Simulation summary

Task: estimate the HSE06 ΔSCF on r2SCAN+rVV10 geometries result for a surface Ga atom (bonded to 4 O, and to N of the adsorbate; 0.7 Å below the adsorbate-free surface's top heavy atom) beside reacted ZrCp(NMe2)3 (turned into C11H24N3Zr (with H from the slab, on Ga and O)) on amorphous InGaZnO4 with 6.9 OH per nm² (coverage 0.86 per nm²) (remark: its lab check passed, but had no case like this; one small patch, and a learned potential made the glass; the surface is metastable, as it has a lower form; its calibration, in a metal, may not carry over; other products may be lower).
Answer: Ga 2p3/2 BE (vs. E_vac of the adsorbate-free surface, one-point calibration to experiment) 1122.30 eV